Simulation summary

Crystal & Symmetry & Case & Functional & Result \\
\hline
Hf4Zr4Ir4CoNi3 & P-43m & - & hybrid DFT (HSE06) & density of states N(E) averaged over approximately EF ± 0.4 eV 0.574 states/eV per atom; degree of spin polarisation around EF 1.56 %; max. atomic spin moment ms 1.912 μB; formation energy referenced to the F-43m phases of HfZrIrCo and HfZrIrNi 3.195 meV per atom \\
NbMnCoGa & - & thin film exposing the (110) face, thickness ≈ 10 Å & optB86b-vdW & electron work function 4.71 eV \\